First-principles data

| Compound | Symmetry | Case | experiment | Theory | Remark | Result |
|---|---|---|---|---|---|---|
| TlLaSeTe | R3m | - | - | PBEsol | - | compression modulus 35 GPa |
| PtPd$_4$Mn | C2/m | - | - | HSE06 | - | net spin moment 0.13 μB/atom |
| AsSe$_2$ | C2/m | - | - | HSE06+D3 | - | minimum first-shell distance around As 2.366 Å; largest As–ligand distance in the first coordination shell 2.730 Å |
| Ag2Co8Ni | C2/m | - | - | PBEsol | - | heat of formation 0.21 eV per atom |
| Zn$_2$Ag$_3$Nb | P4/mmm | - | - | PET-OMat-S (machine-learned potential) | without LO-TO splitting | highest-frequency Γ mode without LO–TO splitting 181 1/cm |
| MgCd2ZnTe4 | R3m | R3m order with 30% unlike pairs | - | PBEsol | - | harmonic average of the effective mass of holes over crystal directions 0.247 mₑ; E − E(R3m order, 40% unlike pairs) 0.835 meV atom⁻¹ |
| Cr$_2$Ti$_2$HfN$_5$ | R3m | under biaxial strain of -2.4% in the (10$\bar{1}$0) plane | - | r2SCAN | - | net spin moment 0.45 μB/atom |
| Al$_5$Ni$_3$IrRu | P4mm | under biaxial strain of +2% in the (001) plane | - | r2SCAN | - | mean atomic volume 12.6 Å3/atom |
| LaRbS₂ | P6₃/mmc | in the RbYbS₂ lattice | - | HSE06 | - | computed minimum direct band gap 3.153 eV |
| gamma-GaSe | R3m | +1.5% uniaxial strain along [11-20], other dimensions held | - | HSE06+D3 | - | average nearest-neighbour interatomic distance 2.455 Å; minimum first-shell distance around Se 2.460 Å; largest Se–ligand distance in the first coordination shell 2.470 Å |
| InAlAgLiS$_4$ | I$\bar{4}$ | - | - | PBEsol | - | polycrystalline shear modulus in the Voigt-Reuss-Hill approximation 18.97 GPa; Hill Young's modulus E$_H$ 50.88 GPa; second-order elastic constant C$_{11}$ 68.14 GPa; second-order elastic constant C$_{12}$ 44.50 GPa; second-order elastic constant C$_{13}$ 46.43 GPa |
| Ti$_2$Si$_2$O$_7$ | C2/m | +1.5% axial strain in the [010] direction | - | HSE06 | - | net spin moment 0.18 μB/atom |
| Ta3PdSi3 | C2/m | - | - | MACE-MPA-0 (machine-learned potential) | - | polycrystalline shear modulus in the Voigt-Reuss-Hill approximation 62.95 GPa; Hill Young's modulus E$_H$ 172.8 GPa; ν (Hill average) 0.372; v$_L$ (polycrystal) 5.189 km/s; aggregate shear-wave velocity V$_S$ 2.340 km/s; Debye temperature Θ$_D$ from the average sound velocity 317.6 K |
| Ga3Al2P4Sb | R3m | -2.25% biaxial strain in the (11-20) plane | - | r2SCAN | - | R at 589 nm 30.95 %; real refractive index (589 nm) 3.506; extinction coefficient k at 589 nm 0.073; real refractive index (193 nm) 1.537; extinction coefficient k at 193 nm 2.832 |
| GaCuCl$_4$ | I$\bar{4}$ | - | - | WC | - | heat of formation -0.97 eV per atom |
| FeCa$_2$O$_3$Cl | P4/nmm | under biaxial strain of +1% in the (001) plane | unstrained FeCa2O3Cl (P4/nmm): a = 3.839, c = 13.673 Å | r2SCAN | - | cell parameter a 3.874 Å; lattice parameter c 13.55 Å; density 3.583 g/cm³; average nearest-neighbour interatomic distance 2.185 Å; minimum first-shell distance around O 1.877 Å; largest O–ligand distance in the first coordination shell 1.963 Å |
| Ni$_3$Pt$_2$Pd$_3$ | R3m | lattice parameters set to Fe$_3$Pt$_2$Ni$_3$ values | - | r2SCAN | - | computed band-gap energy 0.00 eV |
| AuAgK$_2$S$_2$ | Pmmn | - | - | HSE06 | doubtful: it includes the strain energy of another functional's geometry | E − E(P$\bar{6}$m2 order, 0% unlike pairs) -1.229 meV atom⁻¹ |
| BiScNa$_2$Se$_2$S$_2$ | P2/m | under biaxial strain of +0.5% in the (001) plane | - | vdW-DF-cx | doubtful | electron effective mass 0.77 mₑ |
| Sc2RuPd | Fm-3m | - | - | LAK | - | mean atomic volume 17.8 Å3/atom |
| Li14Mn2O9 | P-3 | - | - | PBEsol | - | mean atomic volume 9.2 Å3/atom |
| Zn$_5$Cd$_2$Te$_7$ | R3m | - | - | MACE-MPA-0 (machine-learned potential) | - | mean atomic volume 31.8 Å3/atom |
| Sn$_2$InLu | P4/nmm | shear strain of +4.5% between the [110] and [001] directions | - | r2SCAN | - | average nearest-neighbour interatomic distance 3.092 Å; minimum first-shell distance around Sn 3.090 Å; largest Sn–ligand distance in the first coordination shell 3.491 Å |
| InCdLiSe$_3$ | Cm | ε$_{biax}$ = +3% in the (010) plane, all other strains zero | - | HSE06 | - | electron effective mass 0.18 mₑ |